Relaxed structures from a DFT study of these cases:
- an O vacancy with added F near the interface of nitrided SiO2 on the polar faces of 4H-SiC
- an O vacancy near the interface of nitrided SiO2 on the polar faces of 4H-SiC

They can include metastable forms and reference structures, such as a clean host or a free molecule. Learned potentials proposed many of the starting structures, and made any amorphous part.

A periodic cell (C83FH3N13O62Si122, charge -1), relaxed in HSE06:
284
Lattice="11.0972 0 0 -0.4268 11.089 0 -0.4669 -0.38 26.8402" pbc="T T T"
C 7.984 0.704 0.561
C 3.285 7.297 0.705
C 0.201 7.94 0.695
C 2.011 2.047 0.76
C 10.122 2.942 0.829
C 6.332 6.519 0.771
C 1.209 5.053 0.89
N 8.368 8.785 0.918
N 5.4 9.567 0.901
N 10.537 10.966 0.929
N 4.997 1.375 0.958
N 7.088 3.608 1.003
N 4.188 4.281 1.011
N 9.239 5.822 1.041
N 2.442 10.246 0.975
Si 9.72 1.134 1.324
Si 5.022 7.855 1.306
Si 10.041 9.283 1.314
Si 7.099 10.012 1.271
Si 1.568 0.318 1.39
Si 6.677 1.899 1.366
Si 3.748 2.585 1.384
Si 2.942 5.517 1.439
Si 8.039 7.076 1.426
Si 1.987 8.547 1.352
Si 4.132 10.757 1.384
Si 0.756 3.327 1.452
Si 8.768 4.134 1.455
Si 5.835 4.778 1.456
Si -0.167 6.245 1.483
C 9.679 1.131 3.232
C 4.988 7.772 3.22
C 1.986 8.494 3.25
C 10.121 9.234 3.228
C 7.125 10.028 3.204
C 1.571 0.372 3.277
C 6.705 1.854 3.26
C 3.707 2.589 3.282
C 0.74 3.332 3.318
C 8.825 4.086 3.322
C 5.851 4.828 3.323
C 2.877 5.564 3.311
C -0.125 6.285 3.337
C 7.973 7.056 3.301
C 4.136 10.731 3.272
Si 6.272 0.139 3.891
Si 3.282 0.867 3.907
Si 0.294 1.601 3.9
Si 8.402 2.349 3.902
Si 5.422 3.087 3.91
Si 2.449 3.828 3.926
Si 10.542 4.559 3.937
Si 7.551 5.327 3.936
Si 4.578 6.062 3.918
Si 1.586 6.784 3.921
Si 9.685 7.535 3.918
Si 6.694 8.298 3.874
Si 3.704 9.003 3.878
Si 0.716 9.733 3.89
Si 8.834 10.484 3.857
C 6.272 0.135 5.792
C 3.287 0.87 5.8
C 0.296 1.604 5.79
C 8.409 2.347 5.795
C 5.429 3.091 5.799
C 2.445 3.832 5.809
C 10.545 4.566 5.815
C 7.553 5.322 5.815
C 4.577 6.061 5.804
C 1.584 6.787 5.81
C 9.684 7.534 5.804
C 6.691 8.28 5.781
C 3.707 9.001 5.785
C 0.723 9.731 5.786
C 8.833 10.476 5.764
Si 1.578 0.366 6.403
Si 9.686 1.106 6.398
Si 6.704 1.857 6.421
Si 3.725 2.598 6.416
Si 0.733 3.332 6.413
Si 8.829 4.081 6.411
Si 5.848 4.821 6.426
Si 2.873 5.561 6.421
Si -0.132 6.301 6.416
Si 7.975 7.048 6.424
Si 4.991 7.781 6.423
Si 2.004 8.509 6.428
Si 10.114 9.255 6.417
Si 7.125 9.996 6.411
Si 4.138 10.726 6.418
C 1.582 0.361 8.282
C 9.688 1.101 8.276
C 6.704 1.86 8.309
C 3.732 2.601 8.293
C 0.735 3.334 8.294
C 8.825 4.087 8.282
C 5.846 4.819 8.314
C 2.877 5.56 8.298
C -0.135 6.306 8.291
C 7.979 7.043 8.315
C 4.991 7.774 8.313
C 2.004 8.508 8.325
C 10.117 9.258 8.309
C 7.125 9.992 8.303
C 4.138 10.724 8.313
Si -0.118 -0.108 8.935
Si 7.985 0.626 8.934
Si 4.995 1.363 8.939
Si 2.034 2.075 8.887
Si 10.091 2.835 8.865
Si 7.129 3.591 8.936
Si 4.143 4.325 8.95
Si 1.163 5.094 8.89
Si 9.266 5.802 8.934
Si 6.271 6.544 8.946
Si 8.411 8.77 8.94
Si 5.419 9.492 8.946
Si 3.287 7.276 8.958
Si 0.29 8.019 8.953
Si 2.428 10.232 8.955
C 2.046 2.064 10.744
C 10.084 2.833 10.711
C 1.165 5.106 10.749
C -0.109 -0.099 10.836
C 7.988 0.631 10.827
C 4.992 1.363 10.83
C 7.138 3.596 10.827
C 9.272 5.798 10.832
C 6.275 6.542 10.838
C 8.415 8.777 10.83
C 5.413 9.48 10.843
C 4.147 4.327 10.855
C 3.28 7.267 10.861
C 0.278 8.014 10.858
C 2.422 10.226 10.862
Si 0.732 3.332 11.139
Si 9.709 1.141 11.433
Si 6.699 1.871 11.436
Si 8.866 4.061 11.436
Si 7.991 7.046 11.434
Si 7.119 9.997 11.45
Si 1.589 0.392 11.5
Si 3.705 2.599 11.459
Si 5.866 4.82 11.48
Si 2.845 5.538 11.491
Si -0.12 6.273 11.49
Si 4.986 7.747 11.494
Si 1.985 8.492 11.484
Si 10.118 9.279 11.474
Si 4.14 10.723 11.457
C 0.734 3.326 12.862
C 9.728 1.168 13.326
C 6.684 1.883 13.299
C 8.905 4.046 13.35
C 8.002 7.058 13.295
C 7.11 10.006 13.33
C 4.138 10.707 13.34
C 3.689 2.611 13.361
C 5.909 4.83 13.389
C 2.825 5.498 13.424
C -0.127 6.249 13.438
C 4.969 7.716 13.412
C 1.968 8.48 13.363
C 10.114 9.312 13.378
C 1.592 0.414 13.481
Si 6.256 0.16 13.936
Si 0.359 1.837 13.884
Si 8.406 2.353 13.918
Si 2.211 3.732 13.879
Si -0.372 4.379 13.893
Si 7.67 5.331 13.921
Si 3.684 8.979 13.922
Si 8.803 10.552 13.939
Si 3.337 0.886 13.992
Si 5.424 3.125 13.989
Si 9.681 7.583 13.955
Si 6.701 8.262 13.963
Si 4.553 5.953 14.06
Si 1.568 6.73 14.084
Si 0.722 9.739 14.062
C 0.735 3.294 15.175
H 6.716 8.26 15.443
O 7.978 5.457 15.526
O 3.487 8.937 15.54
O 3.642 0.966 15.606
O 8.389 2.185 15.551
O 8.548 10.738 15.567
N 6.301 0.409 15.668
N 5.381 3.1 15.741
O 4.545 5.655 15.691
N 9.514 7.784 15.661
N 0.745 9.425 15.799
N 1.637 6.795 15.856
Si 7.918 0.751 16.185
Si 5.055 1.462 16.279
H 0.721 3.264 16.262
Si 2.135 8.437 16.287
Si 8.998 6.33 16.431
Si 5.024 4.485 16.747
O 10.369 5.453 16.69
Si -0.607 8.783 16.692
Si 0.619 6.26 17.183
O 6.141 5.196 17.687
O 8.224 6.791 17.734
O 0.041 7.689 17.708
O 7.91 0.865 17.755
O 3.96 3.905 17.848
O 2.592 8.437 17.808
O 9.814 9.711 17.818
O 4.902 1.487 17.877
Si 6.891 6.352 18.533
O 1.165 5.664 18.605
O 5.983 7.682 18.711
O 0.273 0.674 18.837
Si 4.022 2.55 18.776
O 2.509 1.985 18.903
Si 10.024 10.481 19.225
Si 7.629 0.396 19.273
Si 2.475 8.868 19.35
O 6.027 10.359 19.306
O 2.056 10.425 19.356
Si 1.728 0.759 19.557
Si 5.549 8.859 19.744
O 8.563 10.789 19.744
O 7.486 5.786 19.907
Si 0.699 6.381 20.034
O 3.956 8.792 19.967
O 7.513 1.754 20.11
O 10.164 6.221 20.124
O 1.438 7.846 20.071
O 4.65 2.607 20.216
O -0.37 9.848 20.579
Si 8.832 5.501 20.759
O 9.006 3.886 20.872
O 6.237 8.497 21.145
O 1.435 0.893 21.155
Si 7.953 2.713 21.349
O 1.21 5.681 21.4
F 4.577 4.576 21.578
Si 5.083 2.994 21.77
Si 0.242 10.712 21.838
O 6.667 3.477 21.896
O 5.581 1.309 22.16
O 8.57 6.16 22.206
O 7.743 10.371 22.157
O 8.703 1.831 22.494
Si 6.636 9.258 22.499
O 10.59 0.083 22.82
O 1.305 9.946 22.79
Si 9.022 0.338 23.01
O 4.009 2.824 23.037
Si 1.341 5.774 23.001
O 5.385 9.973 23.192
Si 5.327 0.42 23.447
O 1.888 4.366 23.521
Si 7.731 6.627 23.483
O 2.35 6.94 23.472
O 7.282 8.162 23.459
O 6.432 5.7 23.723
O 3.772 0.252 23.826
O -0.054 6.09 23.757
Si 3.204 3.651 24.108
Si 2.102 10.406 24.134
O 8.625 0.042 24.574
O 4.603 7.342 24.708
O 6.13 0.913 24.817
O 4.191 4.723 24.823
Si 5.302 5.882 24.84
O 8.676 6.574 24.78
Si 3.01 7.559 24.796
O 2.597 9.095 24.923
O 1.572 0.173 25.123
Si 10.143 6.053 25.091
O 2.594 2.65 25.236
O -0.068 2.148 25.256
O 8.269 2.387 25.384
Si 7.589 0.887 25.503
O 9.975 4.481 25.5
Si 1.419 1.665 25.72
Si 9.73 2.92 25.846
O 2.539 6.758 26.143
O -0.29 7.134 26.148
O 6.119 5.894 26.238
H 0.78 4.673 26.641
